Simulation summary

1. ZnMn3C2 (P63/mmc, No. 194), neutral C on the Zn site, 48-atom simulation cell: GGA-PBEsol average outward breathing displacement of the defect's nearest neighbours -0.039 Å, displacement d_max of the most displaced host atom 0.249 Å
2. Co2WTi3 (P4/mmm, No. 123): r²SCAN density of states within about 0.2 eV of the Fermi energy 0.826 states/eV per atom
3. Pt2MnZr(1 0 0) (I-4m2, No. 119), 3.9 Å slab: GGA-PBEsol surface energy σ 2.06 J m⁻²
4. GeSi3 (P31m, No. 157), neutral vacant Ge site (site 1 of 2), Si-rich environment, 72 atoms per supercell: GGA-PBEsol (remark: doubtful) E_form 3.24 eV
5. IrSb2 (P21/c), (010) surface, 9.8 Å film: SCAN+rVV10 (remark: doubtful: it includes the strain energy of another functional's geometry) surface energy σ 1.42 J m⁻²
6. SnPd2Ca(10-10) (P63/mmc, No. 194), 11.8 Å slab: GGA-PBEsol WF 3.54 eV
7. Cs2PtBi2 (Cmcm): GGA-PBEsol (remark: doubtful) directionally averaged hole effective mass (harmonic mean) 0.267 mₑ
8. LaAsS (Pnma), neutral As-on-S antisite, 48-atom cell, from the pure elements: AM05 (remark: doubtful: it includes the strain energy of another functional's geometry) E_form 2.78 eV
9. TiPt3Se8 (P-3m1), neutral F interstitial, 36-atom cell: r²SCAN density of states within about 0.4 eV of the Fermi energy 0.161 states/eV per atom
10. Cu2MgSiS2Se2(1 1 0) (Fmm2, No. 42), 8.3 Å slab: GGA-PBEsol VBM depth below vacuum 5.34 eV
11. Rh4MnHf5(1 0 1) (P4/mmm, No. 123), 9.4 Å slab: HSE (remark: doubtful: it includes the strain energy of another functional's geometry) surface energy σ 2.50 J m⁻²
12. Nb2FeB2 (P4/mbm), neutral Fe-on-Nb antisite, 30-atom cell, from the pure elements: GGA-PBEsol E_form 1.71 eV
13. ZnCo2Y(11-20) (R3m, No. 160), 8.0 Å slab: HISS density of states within about 0.2 eV of the Fermi energy 0.379 states/eV per atom, spin polarization near the Fermi level -8.71 %, maximum local spin moment 1.999 μ_B
14. Al3Ga2In3N8 (Cmm2, No. 35): SCAN0 calculated widest band gap in the vicinity of the Fermi level 3.203 eV, calculated E_LUMO − E_HOMO 3.203 eV
15. Ti6PbSrO14 (Pm, No. 6): evGW0@PBEsol median energy of optical transitions 9.197 eV
16. SrZn (Pnma), neutral Zn vacancy, 32-atom cell, Sr-rich: GGA-PBEsol E_form 0.33 eV
17. CrHf2Si2(1 0 0) (P4/mbm, No. 127), 12.8 Å slab: GGA-PBEsol WF 3.88 eV
18. Ca3N2(10-11) (P-3m1, No. 164), 8.9 Å slab: LDA (remark: doubtful: it includes the strain energy of another functional's geometry) surface energy σ 0.85 J m⁻²
19. double perovskite MoLa2LiO6, neutral vacant O site (site 3 of 3), 40-atom simulation cell: HSE average outward breathing displacement of the defect's nearest neighbours 0.066 Å, displacement d_max of the most displaced host atom 0.231 Å
20. PtNi3 (I4/mmm), (100) surface, 5.4 Å film: HSE (remark: doubtful: it includes the strain energy of another functional's geometry) surface energy σ 1.58 J m⁻²
21. Zr2Ta3Si4 (P21/c): HSE calculated electronic band gap 0.00 eV
22. CoIrTiGe(1 0 0) (I-4m2, No. 119), 7.7 Å slab: SevenNet-l3i5 (machine-learned potential) surface energy σ 1.57 J m⁻²
23. Ag2SbTe2Se (Cm, No. 8), neutral vacant Se site, 36-atom simulation cell: r²SCAN (remark: doubtful: the average over energy may be far from the value at the Fermi level itself, and can even change the other way) density of states within about 0.4 eV of the Fermi energy 0.491 states/eV per atom
24. SnZnAu2Sr(1 0 0) (I-4m2, No. 119), 6.6 Å slab: GGA-PBEsol (remark: doubtful) density of states within about 0.2 eV of the Fermi energy 0.531 states/eV per atom
25. AlMn3Nb2 (P63/mmc, No. 194): SevenNet-0 (machine-learned potential) bulk modulus 183 GPa
26. LiNa3Cs2As2 (Pm, No. 6), neutral vacant Cs site (site 2 of 2), 32-atom simulation cell: r²SCAN (remark: doubtful) net magnetic moment of the simulation cell (spin only) 0.499 μ_B, maximum local spin moment 0.082 μ_B
27. SnAlO3 (P-31m, No. 162), Zn substituting for Al, site fraction 1/6: r2SCAN+D3(BJ) net magnetic moment of the simulation cell (spin only) 1 μ_B, maximum local spin moment 0.161 μ_B
28. Au4Si (C2221, No. 20): r²SCAN cell volume per atom 18.3 A^3/atom
29. Sc20TaGe11 (Amm2): r²SCAN density of states within about 0.4 eV of the Fermi energy 0.649 states/eV per atom
30. Sn4AgSe5 (I4/m, No. 87): HSE calculated electronic band gap 0.00 eV
31. W2MoSiC4 (P3m1): GGA-PBEsol lowest Γ-point phonon frequency excluding acoustic modes (imaginary reported as negative) 36.64 cm⁻¹
32. Mg8Bi (I4/mmm), neutral Mg vacancy (next to 2 Bi and 10 Mg), 72-atom cell, Mg-rich: GGA-PBEsol E_form 0.63 eV